Computed values

the decomposition of surface-bound HCHO to surface-bound CH2 and oxygen adatom on Ir(211) was studied in optB88-vdW//rev-vdW-DF2 (remark: the same calculation in rev-vdW-DF2 missed its lab check), where its activation energy (E_a) relative to the adsorbed reactant state equals 0.94 eV and its transition-state energy relative to the gas-phase reactant equals -0.82 eV. Within rev-vdW-DF2, the surface reaction Mo(NH3)Cl3(ads) → Mo(NH2)Cl3(ads) + H(ads) on the Mo/N-terminated (001) plane of β-Mo2N (remark: this method missed its lab check) is found to have an activation energy (E_a) relative to the adsorbed reactant state of 0.86 eV. Within optB88-vdW//rev-vdW-DF2, the dissociation of adsorbed CH3NCH2 into adsorbed CH2NCH2 and H on the Al/Co-terminated CoAl(110) surface (remark: the same calculation in rev-vdW-DF2 missed its lab check) is found to have an activation energy (E_a) relative to the adsorbed reactant state of 0.76 eV and a transition-state energy relative to the gas-phase reactant of -1.12 eV. the reaction WH(Cp)* → W(Cp)* + H* on W(110) was studied in optB88-vdW//rev-vdW-DF2 (remark: the same calculation in rev-vdW-DF2 missed its lab check), where its activation energy (E_a) relative to the adsorbed reactant state equals 0.51 eV.